Calculated properties

ωB97M-V//r²SCAN+rVV10 gives the etch step (*Si)3SiH + HF(g) + HF(g) → (*Si)3SiF + HF(g) + H2(g) (HF replacing H, with a second HF as the proton's relay) on Si(111), with one H on each top Si atom (1.15 nm² cell) (remark: r2SCAN+rVV10 missed its lab check on barriers) an E_a from the adsorbed state of 1.55 eV, a transition-state energy relative to the separated reactants of 1.11 eV and an activation energy of the reverse reaction, measured from the adsorbed products of 2.36 eV. ωB97M-V//r²SCAN+rVV10 gives the reaction O-AlMeCl* + H2O → O-AlCl(OH)* + CH4 (co-reactant's ligand exchange; following O-H* + AlMe2Cl → O-AlMeCl* + CH4; the grafted Al is bonded to one O and one OH of the surface) on α-cristobalite SiO2(101) terminated by 4.9 non-geminal single silanol groups per nm² (cell cross-section 1.63 nm² parallel to the surface) (remark: r2SCAN+rVV10 missed its lab check on barriers) an E_a from the adsorbed state of 1.35 eV, a transition-state energy relative to the separated reactants of 0.31 eV and a reverse reaction barrier relative to the adsorbed product state of 1.89 eV.